Computed values

## La2CuPtO6 in No. 12
r²SCAN results
Pugh ratio (K/G): 4.29
longitudinal wave velocity: 4.89 km s⁻¹
transverse sound velocity: 2.06 km s⁻¹
average speed of sound: 2.33 km s⁻¹
T_Debye: 298 K
minimum lattice thermal conductivity κ_min: 0.93 W m-1 K-1

## beta-brass (CuZn)
r²SCAN results
reflection dip wavelength λ_dip: 490 nm
reflectance at the local minimum of the reflection spectrum: 14 %